DFT results

Calculations on LaRhH in Cmcm, no. 63 with DFT-r2SCAN yield a density of 8.10 g/cc, a formation energy with respect to competing phases of 27 meV atom⁻¹, a cohesive energy per atom of 4.61 eV per atom and an electronic DOS g(E_F) of 0.33 per eV per atom. Calculations on Ta7Nb in I4/mmm, no. 139 with DFT-r2SCAN yield a density of 15.64 g/cc, a formation energy with respect to competing phases of 9 meV atom⁻¹, a cohesive energy per atom of 7.77 eV per atom and an electronic DOS g(E_F) of 1.26 per eV per atom. With DFT-r2SCAN, we obtain for orthorhombic strontium zirconium trioxide in Pnma, no. 62 a density of 5.42 g/cc, a formation energy with respect to competing phases of -38 meV atom⁻¹ and a cohesive energy per atom of 6.79 eV per atom. Experimentally, it has a density of 5.48 g/cm³. With DFT-r2SCAN, we obtain for YZrF7 in P21, no. 4 a density of 3.73 g/cc, a formation energy with respect to competing phases of 19 meV atom⁻¹ and a cohesive energy per atom of 6.00 eV per atom. With r2SCAN+rVV10, we obtain for MgIn2Te4 in I-4 a density of 5.15 g/cc, a formation energy with respect to competing phases of -11 meV atom⁻¹ and a cohesive energy per atom of 3.05 eV per atom. In experiments on MgIn2Te4 (β-Cu2HgI4 type, I-42m), the density is 5.39 g/cm³. With r2SCAN+U, we obtain for Fe9Ti7O24 in P1 a density of 4.81 g/cc and a formation energy with respect to competing phases of 9 meV atom⁻¹. Calculations on GaZrSe in P4/nmm, no. 129 with r2SCAN+rVV10 yield a density of 6.92 g/cc, a formation energy with respect to competing phases of 22 meV atom⁻¹, a cohesive energy per atom of 5.01 eV per atom and an electronic DOS g(E_F) of 0.49 per eV per atom. Calculations on Cu54Ag18F in P4mm, no. 99 (spin-paired calculation) with DFT-r2SCAN yield a density of 9.44 g/cc, a cohesive energy per atom of 3.56 eV per atom and an electronic DOS g(E_F) of 0.286 per eV per atom. Calculations on NaLa(CO3)2 in Pmc21, no. 26 with r2SCAN+rVV10 yield a density of 3.98 g/cc, a formation energy with respect to competing phases of -51 meV atom⁻¹ and a cohesive energy per atom of 6.13 eV per atom. Calculations on Cs3AuSn4 in Pmmn, no. 59 with DFT-r2SCAN yield a density of 5.06 g/cc, a formation energy with respect to competing phases of -45 meV atom⁻¹ and a cohesive energy per atom of 2.72 eV per atom. With DFT-r2SCAN, we obtain for Mg4ZnO5 in C2/m, no. 12 a density of 4.30 g/cc, a formation energy with respect to competing phases of 18 meV atom⁻¹ and a cohesive energy per atom of 4.94 eV per atom. Calculations on Li2AgGa2 in R-3m, no. 166 with DFT-r2SCAN yield a density of 5.70 g/cc, a formation energy with respect to competing phases of 51 meV atom⁻¹, a cohesive energy per atom of 2.60 eV per atom and an electronic DOS g(E_F) of 0.22 per eV per atom. With r2SCAN+rVV10, we obtain for CsNa5As2 in Immm, no. 71 a density of 2.54 g/cc, a formation energy with respect to competing phases of 33 meV atom⁻¹ and a cohesive energy per atom of 2.07 eV per atom. Calculations on W2Ir3B5 in Imm2, no. 44 with DFT-r2SCAN yield a density of 15.59 g/cc, a formation energy with respect to competing phases of -42 meV atom⁻¹, a cohesive energy per atom of 7.20 eV per atom and an electronic DOS g(E_F) of 0.27 per eV per atom. Calculations on Er2Pd2Pt4B in P4/mmm, no. 123 with DFT-r2SCAN yield a density of 15.38 g/cc, a formation energy with respect to competing phases of 65 meV atom⁻¹ and an electronic DOS g(E_F) of 0.38 per eV per atom. Calculations on Be15AlSi16As32 in I-4, no. 82 with DFT-r2SCAN yield a density of 4.09 g/cc, a formation energy with respect to competing phases of 19 meV atom⁻¹, a cohesive energy per atom of 3.83 eV per atom and an electronic DOS g(E_F) of 0.11 per eV per atom. Calculations on NiCu4Al5 in C2/m with DFT-r2SCAN yield a density of 5.54 g/cc, a formation energy with respect to competing phases of 31 meV atom⁻¹, a cohesive energy per atom of 4.13 eV per atom and an electronic DOS g(E_F) of 0.23 per eV per atom. With r2SCAN+rVV10, we obtain for MgHg2Te3 in Cc, no. 9 a density of 6.52 g/cc, a formation energy with respect to competing phases of 13 meV atom⁻¹ and a cohesive energy per atom of 2.22 eV per atom. Calculations on CuHg2BS4 in I-4, no. 82 with DFT-r2SCAN yield a density of 6.53 g/cc, a formation energy with respect to competing phases of 35 meV atom⁻¹ and a cohesive energy per atom of 3.15 eV per atom. Calculations on triclinic iron orthovanadate with r2SCAN+U yield a density of 3.64 g/cc and a formation energy with respect to competing phases of 0 meV atom⁻¹. In the lab, it shows a density of 3650 kg/m³, or 3.65 g/cm³. Calculations on Y2InSn3 in Amm2, no. 38 with r2SCAN+rVV10 yield a density of 6.99 g/cc, a formation energy with respect to competing phases of 25 meV atom⁻¹, a cohesive energy per atom of 4.28 eV per atom and an electronic DOS g(E_F) of 0.48 per eV per atom. With DFT-r2SCAN, we obtain for CuSiO3 in Pmma a density of 3.98 g/cc, a formation energy with respect to competing phases of 56 meV atom⁻¹ and a cohesive energy per atom of 5.48 eV per atom. With DFT-r2SCAN, we obtain for V8GaC4 in C2/m, no. 12 a density of 6.03 g/cc, a formation energy with respect to competing phases of 41 meV atom⁻¹, a cohesive energy per atom of 5.97 eV per atom and an electronic DOS g(E_F) of 0.69 per eV per atom. Calculations on TaI2Cl2 in Immm with r2SCAN+rVV10 yield a density of 5.56 g/cc, a formation energy with respect to competing phases of -12 meV atom⁻¹ and a cohesive energy per atom of 3.84 eV per atom. With DFT-r2SCAN, we obtain for Cd31CoO16Te16 in C2, no. 5 a density of 6.43 g/cc, a formation energy with respect to competing phases of 136 meV atom⁻¹ and a cohesive energy per atom of 2.64 eV per atom. With r2SCAN+rVV10, we obtain for Bi4Te5Se in C2/m, no. 12 a density of 7.34 g/cc, a formation energy with respect to competing phases of 101 meV atom⁻¹ and a cohesive energy per atom of 2.72 eV per atom. With r2SCAN+rVV10, we obtain for Sm2Te3 in Immm a density of 6.17 g/cc and a formation energy with respect to competing phases of 51 meV atom⁻¹. Experimentally, Sm2Te3 (orthorhombic, Pnma) has a density of 7.31 g/cm³. With r2SCAN+rVV10, we obtain for Rb2Pb2Se3 in I213, no. 199 a density of 5.08 g/cc, a formation energy with respect to competing phases of 60 meV atom⁻¹ and a cohesive energy per atom of 3.17 eV per atom. With DFT-r2SCAN, we obtain for LuPt3B in P4mm, no. 99 a density of 16.53 g/cc, a formation energy with respect to competing phases of -10 meV atom⁻¹, a cohesive energy per atom of 6.49 eV per atom and an electronic DOS g(E_F) of 0.16 per eV per atom. Calculations on Mg2HgSe3 in Cc, no. 9 with r2SCAN+rVV10 yield a density of 5.00 g/cc, a formation energy with respect to competing phases of 29 meV atom⁻¹ and a cohesive energy per atom of 3.11 eV per atom. With r2SCAN+U+rVV10, we obtain for CoMnO4 in Pmc21, no. 26 a density of 4.84 g/cc and a formation energy with respect to competing phases of 145 meV atom⁻¹. Calculations on Zr4InC3 in P63/mmc with DFT-r2SCAN yield a density of 6.79 g/cc, a formation energy with respect to competing phases of 0 meV atom⁻¹, a cohesive energy per atom of 6.94 eV per atom and an electronic DOS g(E_F) of 0.21 per eV per atom.